Simulation summary

chalcopyrite zinc silicon diarsenide, hole transport
functional: HSE06 + spin-orbit coupling
thermoelectric power at 300 K and a carrier density of 1e+18 cm⁻³: 391 uV/K
thermoelectric power at 300 K and a carrier density of 1e+19 cm⁻³: 222 uV/K
thermoelectric power at 300 K and a carrier density of 1e+20 cm⁻³: 108 uV/K
thermoelectric power at 300 K and a carrier density of 1e+21 cm⁻³: 41 uV/K

Sr$_{3}$Ga$_{3}$Ge$_{2}$TaO$_{14}$ [P321], electrons in the conduction band
functional: r2SCAN + spin-orbit coupling
thermoelectric power at 300 K and a carrier density of 1e+18 cm⁻³: -397 uV/K
thermoelectric power at 300 K and a carrier density of 1e+19 cm⁻³: -207 uV/K
thermoelectric power at 300 K and a carrier density of 1e+20 cm⁻³: -66 uV/K

AlIrRuHf [F$\bar{4}$3m], electrons in the conduction band
functional: r2SCAN + spin-orbit coupling
remark: The undoped crystal's own electrons and holes change the coefficient by 10 μV/K or more up to 10¹⁹ per cm³ at 300 K, up to 10²⁰ at 600 K and up to 10²⁰ at 900 K, and the second set's often at heavier doping and lower temperature too. Those values hang on the gap, and on giving electrons and holes the same relaxation time. HSE06 gives these bands a gap of 0.49 eV
thermoelectric power at 300 K and a carrier density of 1e+18 cm⁻³: -33 uV/K
thermoelectric power at 300 K and a carrier density of 1e+19 cm⁻³: -221 uV/K
thermoelectric power at 300 K and a carrier density of 1e+20 cm⁻³: -204 uV/K
thermoelectric power at 300 K and a carrier density of 1e+21 cm⁻³: -53 uV/K

MoY$_{2}$SiO$_{8}$ [I$\bar{4}$], electrons in the conduction band
functional: r2SCAN + spin-orbit coupling
thermoelectric power at 300 K and a carrier density of 1e+18 cm⁻³: -686 uV/K
thermoelectric power at 300 K and a carrier density of 1e+19 cm⁻³: -488 uV/K
thermoelectric power at 300 K and a carrier density of 1e+20 cm⁻³: -290 uV/K
thermoelectric power at 300 K and a carrier density of 1e+21 cm⁻³: -100 uV/K

ordered Mg$_{0.25}$Hg$_{0.75}$Se [I$\bar{4}$2m], hole transport
functional: r2SCAN + spin-orbit coupling
remark: The undoped crystal's own electrons and holes change the coefficient by 10 μV/K or more up to 10¹⁹ per cm³ at 600 K and up to 10²⁰ at 900 K, and the second set's often at heavier doping and lower temperature too. Those values, of which some even have their sign reversed, hang on the gap, and on giving electrons and holes the same relaxation time. r2SCAN usually makes a gap too narrow. HSE06 gives these bands a gap of 0.69 eV
thermoelectric power at 300 K and a carrier density of 1e+18 cm⁻³: 504 uV/K
thermoelectric power at 300 K and a carrier density of 1e+19 cm⁻³: 319 uV/K
thermoelectric power at 300 K and a carrier density of 1e+20 cm⁻³: 144 uV/K
thermoelectric power at 300 K and a carrier density of 1e+21 cm⁻³: 56 uV/K

Cs2TeO3 [P321], holes
functional: HSE06 + spin-orbit coupling
thermoelectric power at 300 K and a carrier density of 1e+18 cm⁻³: 713 uV/K
thermoelectric power at 300 K and a carrier density of 1e+19 cm⁻³: 515 uV/K
thermoelectric power at 300 K and a carrier density of 1e+20 cm⁻³: 318 uV/K
thermoelectric power at 300 K and a carrier density of 1e+21 cm⁻³: 132 uV/K

MgBaAsF [P4/nmm], electrons in the conduction band
functional: r2SCAN + spin-orbit coupling
thermoelectric power at 300 K and a carrier density of 1e+18 cm⁻³: -400 uV/K
thermoelectric power at 300 K and a carrier density of 1e+19 cm⁻³: -211 uV/K
thermoelectric power at 300 K and a carrier density of 1e+20 cm⁻³: -71 uV/K

ScLaO$_{2}$S [P4mm], hole transport
functional: HSE06 + spin-orbit coupling
thermoelectric power at 300 K and a carrier density of 1e+18 cm⁻³: 520 uV/K
thermoelectric power at 300 K and a carrier density of 1e+19 cm⁻³: 325 uV/K
thermoelectric power at 300 K and a carrier density of 1e+20 cm⁻³: 154 uV/K
thermoelectric power at 300 K and a carrier density of 1e+21 cm⁻³: 69 uV/K

AlHg$_{2}$AgTe$_{4}$ [I$\bar{4}$2m], electrons in the conduction band
functional: r2SCAN + spin-orbit coupling
remark: The undoped crystal's own electrons and holes change the coefficient by 10 μV/K or more up to 10¹⁸ per cm³ at 600 K and up to 10¹⁸ at 900 K, and the second set's often at heavier doping and lower temperature too. Those values hang on the gap, and on giving electrons and holes the same relaxation time. r2SCAN usually makes a gap too narrow. HSE06 gives these bands a gap of 0.74 eV
thermoelectric power at 300 K and a carrier density of 1e+18 cm⁻³: -138 uV/K
thermoelectric power at 300 K and a carrier density of 1e+19 cm⁻³: -47 uV/K

FeMg$_{2}$BaH$_{8}$ [P$\bar{3}$m1], electrons in the conduction band
functional: r2SCAN + spin-orbit coupling
thermoelectric power at 300 K and a carrier density of 1e+18 cm⁻³: -560 uV/K
thermoelectric power at 300 K and a carrier density of 1e+19 cm⁻³: -363 uV/K
thermoelectric power at 300 K and a carrier density of 1e+20 cm⁻³: -176 uV/K
thermoelectric power at 300 K and a carrier density of 1e+21 cm⁻³: -50 uV/K

K$_{4}$OBr$_{2}$ [I4/mmm], electrons in the conduction band
functional: HSE06 + spin-orbit coupling
thermoelectric power at 300 K and a carrier density of 1e+18 cm⁻³: -381 uV/K
thermoelectric power at 300 K and a carrier density of 1e+19 cm⁻³: -193 uV/K
thermoelectric power at 300 K and a carrier density of 1e+20 cm⁻³: -59 uV/K

MgGa2SiN4 [I-42m], electrons
functional: r2SCAN + spin-orbit coupling
thermoelectric power at 300 K and a carrier density of 1e+18 cm⁻³: -329 uV/K
thermoelectric power at 300 K and a carrier density of 1e+19 cm⁻³: -148 uV/K
thermoelectric power at 300 K and a carrier density of 1e+20 cm⁻³: -41 uV/K

InTa(PO<sub>4</sub>)<sub>2</sub> [C2/m, #12], electrons
functional: r2SCAN + spin-orbit coupling
thermoelectric power at 300 K and a carrier density of 1e+18 cm⁻³: -608 uV/K
thermoelectric power at 300 K and a carrier density of 1e+19 cm⁻³: -412 uV/K
thermoelectric power at 300 K and a carrier density of 1e+20 cm⁻³: -227 uV/K
thermoelectric power at 300 K and a carrier density of 1e+21 cm⁻³: -87 uV/K

SrBa$_{2}$TeO$_{6}$ [R$\bar{3}$], electrons in the conduction band
functional: HSE06 + spin-orbit coupling
thermoelectric power at 300 K and a carrier density of 1e+18 cm⁻³: -389 uV/K
thermoelectric power at 300 K and a carrier density of 1e+19 cm⁻³: -200 uV/K
thermoelectric power at 300 K and a carrier density of 1e+20 cm⁻³: -61 uV/K

Al$_{4}$Ga$_{2}$O$_{9}$ [P$\bar{3}$c1], hole transport
functional: r2SCAN + spin-orbit coupling
thermoelectric power at 300 K and a carrier density of 1e+18 cm⁻³: 732 uV/K
thermoelectric power at 300 K and a carrier density of 1e+19 cm⁻³: 534 uV/K
thermoelectric power at 300 K and a carrier density of 1e+20 cm⁻³: 337 uV/K
thermoelectric power at 300 K and a carrier density of 1e+21 cm⁻³: 154 uV/K

hexagonal perovskite rubidium magnesium hydride, electrons in the conduction band
functional: HSE06 + spin-orbit coupling
thermoelectric power at 300 K and a carrier density of 1e+18 cm⁻³: -370 uV/K
thermoelectric power at 300 K and a carrier density of 1e+19 cm⁻³: -183 uV/K
thermoelectric power at 300 K and a carrier density of 1e+20 cm⁻³: -55 uV/K

ordered Mg$_{0.75}$Hg$_{0.25}$Se [Pmn2$_{1}$], electrons in the conduction band
functional: r2SCAN + spin-orbit coupling
thermoelectric power at 300 K and a carrier density of 1e+18 cm⁻³: -298 uV/K
thermoelectric power at 300 K and a carrier density of 1e+19 cm⁻³: -124 uV/K
thermoelectric power at 300 K and a carrier density of 1e+20 cm⁻³: -34 uV/K

ordered Hg$_{0.5}$Cd$_{0.5}$O [C2/m], hole transport
functional: HSE06 + spin-orbit coupling
thermoelectric power at 300 K and a carrier density of 1e+18 cm⁻³: 705 uV/K
thermoelectric power at 300 K and a carrier density of 1e+19 cm⁻³: 507 uV/K
thermoelectric power at 300 K and a carrier density of 1e+20 cm⁻³: 316 uV/K
thermoelectric power at 300 K and a carrier density of 1e+21 cm⁻³: 146 uV/K

GaInAsP [R3m], electrons in the conduction band
functional: r2SCAN + spin-orbit coupling
remark: The undoped crystal's own electrons and holes change the coefficient by 10 μV/K or more up to 10¹⁸ per cm³ at 600 K and up to 10¹⁹ at 900 K, and the second set's often at heavier doping and lower temperature too. Those values hang on the gap, and on giving electrons and holes the same relaxation time. r2SCAN usually makes a gap too narrow. HSE06 gives these bands a gap of 0.61 eV
thermoelectric power at 300 K and a carrier density of 1e+18 cm⁻³: -170 uV/K
thermoelectric power at 300 K and a carrier density of 1e+19 cm⁻³: -61 uV/K
thermoelectric power at 300 K and a carrier density of 1e+20 cm⁻³: -38 uV/K

LiSbO3 [Pnna], holes
functional: r2SCAN + spin-orbit coupling
thermoelectric power at 300 K and a carrier density of 1e+18 cm⁻³: 647 uV/K
thermoelectric power at 300 K and a carrier density of 1e+19 cm⁻³: 449 uV/K
thermoelectric power at 300 K and a carrier density of 1e+20 cm⁻³: 256 uV/K
thermoelectric power at 300 K and a carrier density of 1e+21 cm⁻³: 93 uV/K

Sr2Mg(BO3)2 [R-3m], holes
functional: HSE06 + spin-orbit coupling
thermoelectric power at 300 K and a carrier density of 1e+18 cm⁻³: 547 uV/K
thermoelectric power at 300 K and a carrier density of 1e+19 cm⁻³: 350 uV/K
thermoelectric power at 300 K and a carrier density of 1e+20 cm⁻³: 166 uV/K
thermoelectric power at 300 K and a carrier density of 1e+21 cm⁻³: 47 uV/K

ErSCl [Pmmn], electrons in the conduction band
functional: r2SCAN + spin-orbit coupling
thermoelectric power at 300 K and a carrier density of 1e+18 cm⁻³: -536 uV/K
thermoelectric power at 300 K and a carrier density of 1e+19 cm⁻³: -346 uV/K
thermoelectric power at 300 K and a carrier density of 1e+20 cm⁻³: -195 uV/K
thermoelectric power at 300 K and a carrier density of 1e+21 cm⁻³: -83 uV/K

ordered Ba$_{0.5}$Sr$_{0.5}$As$_{3}$ [Cm], hole transport
functional: HSE06 + spin-orbit coupling
thermoelectric power at 300 K and a carrier density of 1e+18 cm⁻³: 81 uV/K
thermoelectric power at 300 K and a carrier density of 1e+19 cm⁻³: 180 uV/K
thermoelectric power at 300 K and a carrier density of 1e+20 cm⁻³: 80 uV/K

Y$_{6}$SeO$_{12}$ [R$\bar{3}$], hole transport
functional: r2SCAN + spin-orbit coupling
thermoelectric power at 300 K and a carrier density of 1e+18 cm⁻³: 763 uV/K
thermoelectric power at 300 K and a carrier density of 1e+19 cm⁻³: 564 uV/K
thermoelectric power at 300 K and a carrier density of 1e+20 cm⁻³: 367 uV/K
thermoelectric power at 300 K and a carrier density of 1e+21 cm⁻³: 174 uV/K

AlTeO$_{3}$F [P2$_{1}$/c], electrons in the conduction band
functional: HSE06 + spin-orbit coupling
thermoelectric power at 300 K and a carrier density of 1e+18 cm⁻³: -650 uV/K
thermoelectric power at 300 K and a carrier density of 1e+19 cm⁻³: -453 uV/K
thermoelectric power at 300 K and a carrier density of 1e+20 cm⁻³: -261 uV/K
thermoelectric power at 300 K and a carrier density of 1e+21 cm⁻³: -109 uV/K

BaAu2Te2 [I41/amd], electrons
functional: r2SCAN + spin-orbit coupling
thermoelectric power at 300 K and a carrier density of 1e+18 cm⁻³: -436 uV/K
thermoelectric power at 300 K and a carrier density of 1e+19 cm⁻³: -242 uV/K
thermoelectric power at 300 K and a carrier density of 1e+20 cm⁻³: -84 uV/K

In2Te3 [I41md], holes
functional: HSE06 + spin-orbit coupling
thermoelectric power at 300 K and a carrier density of 1e+18 cm⁻³: 384 uV/K
thermoelectric power at 300 K and a carrier density of 1e+19 cm⁻³: 199 uV/K
thermoelectric power at 300 K and a carrier density of 1e+20 cm⁻³: 80 uV/K
thermoelectric power at 300 K and a carrier density of 1e+21 cm⁻³: 34 uV/K

Mg$_{3}$SeS$_{2}$ [Cc], electrons in the conduction band
functional: r2SCAN + spin-orbit coupling
thermoelectric power at 300 K and a carrier density of 1e+18 cm⁻³: -319 uV/K
thermoelectric power at 300 K and a carrier density of 1e+19 cm⁻³: -140 uV/K
thermoelectric power at 300 K and a carrier density of 1e+20 cm⁻³: -48 uV/K

ordered BaTe$_{0.2}$S$_{0.8}$ [C2/m], hole transport
functional: r2SCAN + spin-orbit coupling
thermoelectric power at 300 K and a carrier density of 1e+18 cm⁻³: 531 uV/K
thermoelectric power at 300 K and a carrier density of 1e+19 cm⁻³: 336 uV/K
thermoelectric power at 300 K and a carrier density of 1e+20 cm⁻³: 164 uV/K
thermoelectric power at 300 K and a carrier density of 1e+21 cm⁻³: 30 uV/K

Dy3AlC [Pm-3m], electrons
functional: r2SCAN + spin-orbit coupling
remark: The undoped crystal's own electrons and holes change the coefficient by 10 μV/K or more up to 10²⁰ per cm³ at 300 K, up to 10²⁰ at 600 K and up to 10²¹ at 900 K, and the second set's often at heavier doping and lower temperature too. Those values hang on the overlap, and on giving electrons and holes the same relaxation time. r2SCAN can close a real gap. In the DFT code and without spin-orbit coupling, HSE06 gives these bands no gap
thermoelectric power at 300 K and a carrier density of 1e+18 cm⁻³: -30 uV/K
thermoelectric power at 300 K and a carrier density of 1e+19 cm⁻³: -33 uV/K
thermoelectric power at 300 K and a carrier density of 1e+20 cm⁻³: -59 uV/K
thermoelectric power at 300 K and a carrier density of 1e+21 cm⁻³: -41 uV/K

ZnCdSeS [P3m1], hole transport
functional: HSE06 + spin-orbit coupling
thermoelectric power at 300 K and a carrier density of 1e+18 cm⁻³: 456 uV/K
thermoelectric power at 300 K and a carrier density of 1e+19 cm⁻³: 269 uV/K
thermoelectric power at 300 K and a carrier density of 1e+20 cm⁻³: 133 uV/K
thermoelectric power at 300 K and a carrier density of 1e+21 cm⁻³: 48 uV/K

BaWN3 [C2/m], holes
functional: r2SCAN + spin-orbit coupling
remark: The undoped crystal's own electrons and holes change the coefficient by 10 μV/K or more up to 10¹⁸ per cm³ at 900 K, and the second set's often at heavier doping and lower temperature too. Those values hang on the gap, and on giving electrons and holes the same relaxation time. r2SCAN usually makes a gap too narrow. HSE06 gives these bands a gap of 2.02 eV
thermoelectric power at 300 K and a carrier density of 1e+18 cm⁻³: 681 uV/K
thermoelectric power at 300 K and a carrier density of 1e+19 cm⁻³: 484 uV/K
thermoelectric power at 300 K and a carrier density of 1e+20 cm⁻³: 293 uV/K
thermoelectric power at 300 K and a carrier density of 1e+21 cm⁻³: 135 uV/K